We ran r2SCAN on EuH2 (Pnma) and found that its zz component of the Eu electric-field-gradient tensor in its principal axis system is -6.69 ×10²¹ V/m², its Eu quadrupolar asymmetry parameter ηQ is 0.94, its Eu NQCC (absolute value) is 146 MHz and its highest Eu NQR frequency is 39.0 MHz.
When Mg3As2O8 (I-4) is calculated with r2SCAN, the 4s-projected electron count per As site in the occupied bands is 0.5, the As 4s-band center vs. VBM (occupied states) is -8.30 eV, the 4p-projected electron count per As site in the occupied bands is 1.2, the As 4p-band center vs. VBM (occupied states) is -4.67 eV, the 2p-projected electron count per O site in the occupied bands is 5.2 and the O 2p-band center vs. VBM (occupied states) is -2.32 eV.
When SnLi4Se4 (Pnma) is calculated with r2SCAN, the energy spacing of the two uppermost valence bands is 0.00 eV.
We ran r2SCAN shifted to the HSE06 gap on Zr2BaO5 (C2/m) and found that its absorption threshold for vertical transitions at α = 1 μm⁻¹ is 5.40 eV, its calculated E_onset − Eg is 0.75 eV, its absorption threshold for vertical transitions at α = 10 μm⁻¹ is 6.02 eV, its direct absorption coefficient at 589 nm is 0.00 per μm and its theoretical maximum power conversion efficiency of a 0.5 μm thick solar cell from direct absorption is 0.0 %.
We ran r2SCAN+rVV10 on HfInTlBr6 (P-31c) and found that its zz component of the Tl electric-field-gradient tensor in its principal axis system is 4.47 ×10²¹ V/m², its Tl quadrupolar asymmetry parameter ηQ is 0.00, its zz component of the In electric-field-gradient tensor in its principal axis system is 2.28 ×10²¹ V/m², its In quadrupolar asymmetry parameter ηQ is 0.00, its In NQCC (absolute value) is 42.5 MHz and its highest In NQR frequency is 7.09 MHz.
When PtCs2Br4 (P4/mmm) is calculated with r2SCAN+rVV10, the energy spacing of the two uppermost valence bands is 0.00 eV.
We ran r2SCAN on MnPaH5 (Immm) and found that its net magnetization is 0.0 Bohr magnetons per atom.
We ran r2SCAN+rVV10 on Ba3Na3SbAs2 (P-62m) and found that its minimum sodium–arsenic bond distance d_min is 3.13 Å, its minimum sodium–antimony bond distance d_min is 3.17 Å and its minimum barium–arsenic bond distance d_min is 3.44 Å.
When Mn2KCs3Cl8 (P-3m1) is calculated with r2SCAN+U+rVV10, the Mn NQCC (absolute value) is 28.5 MHz and the highest Mn NQR frequency is 8.56 MHz.
We ran r2SCAN on Zr4As3P (P-3m1) and found that its elastic constant C11 is 197 GPa, its elastic constant C12 is 86.6 GPa, its elastic constant C13 is 95.1 GPa, its elastic constant C33 is 230 GPa, its elastic constant C44 is 117 GPa and its elastic constant C14 is -3.0 GPa.
We ran r2SCAN on Na2Cl3F6 (C2/c) and found that its average Na Bader charge is 0.92 e, its average Cl Bader charge is 0.53 e and its average F Bader charge is -0.57 e.
When LiKICl (P3m1) is calculated with r2SCAN+rVV10, the electron density-of-states effective mass is 0.40 mₑ, the electron effective density of states (Nc) at 300 K is 6.3e+18 cm⁻³, the energy difference between the first and second conduction bands is 1.27 eV, the hole mass is 1.9 mₑ, the density of states effective mass of holes is 3.9 mₑ and the effective density of states for holes at T = 300 K is 1.9e+20 cm⁻³.
We ran r2SCAN+U on CoF3 (C2) and found that its elastic constant C11 is 68.1 GPa, its elastic constant C12 is -19.1 GPa, its elastic constant C13 is 36.6 GPa, its elastic constant C22 is 75.9 GPa, its elastic constant C23 is 40.6 GPa and its elastic constant C33 is 184 GPa.
We ran r2SCAN shifted to the HSE06 gap on InScSr2S5 (Cmc21) and found that its n∞ is 2.34, its optical permittivity ε_opt is 5.49, its n(589 nm) is 2.47, its birefringence Δn at long wavelengths is 0.026, its Δn at 589 nm is 0.041 and its Abbe number is 13.
We ran r2SCAN on PdAsS (Pmn21) and found that its Pd 4d projected DOS at the Fermi level (states/eV per Pd atom) is 0.61, its As 4s projected DOS at the Fermi level (states/eV per As atom) is 0.15, its As 4p projected DOS at the Fermi level (states/eV per As atom) is 0.35 and its S 3p projected DOS at the Fermi level (states/eV per S atom) is 0.45.
When Na3Li2AgCl6 (C2/m) is calculated with r2SCAN, the E above hull is 17 meV/atom, the atomisation energy per atom is 3.25 eV atom⁻¹ and the calculated density is 2.75 g/cc.
When CeHPo (P-6m2) is calculated with HSE06, the calculated Eg^dir is 2.34 eV.
When Ga2Au9Sr3 (Immm) is calculated with r2SCAN, the calculated electronic band gap is 0.0 eV.
We ran r2SCAN on Ir3MgB (P-62m) and found that its zz component of the Mg electric-field-gradient tensor in its principal axis system is 0.94 ×10²¹ V/m², its Mg quadrupolar asymmetry parameter ηQ is 0.72, its Mg NQCC (absolute value) is 4.53 MHz and its highest Mg NQR frequency is 1.25 MHz.
When ZnRu6Nb5 (Cmmm) is calculated with r2SCAN, the mean Bader basin volume V_Bader of Nb is 13.0 Å³, the mean Bader basin volume V_Bader of Ru is 17.9 Å³ and the mean Bader basin volume V_Bader of Zn is 11.5 Å³.
When ReNaO2F2 (Cmcm) is calculated with r2SCAN, the largest local spin moment inside an integration sphere is 0.26 μ_B.
When Pd3RhCa2Sb4 (P-4m2) is calculated with r2SCAN, the average volume per atom is 22 Å3/atom.
When PaCu6O8Cl (Fm-3m) is calculated with r2SCAN, the calculated electronic band gap is 0.8 eV.
We ran r2SCAN on Np2SrNa2O7 (I4/mmm) and found that its energy separation to the next valence band of the same spin is 0.65 eV.